Computed values

We ran DFT (r2SCAN) on Ni on Si's site at the perfect 60° dislocation in Si (space group Fd-3m) (Burgers vector 1/2⟨110⟩, line along ⟨110⟩, glide plane (111), core structure: glide set, with a 5/7 ring and its core atoms paired along the line, one defect per 15.4 Å of line) (remark: this method missed its lab check; the clean dislocation would itself be charged) and found that its dislocation binding energy with the Fermi level at the middle of the band gap, positive if attractive, defect charge -1 in the bulk and 0 at the dislocation core is 1.97 eV.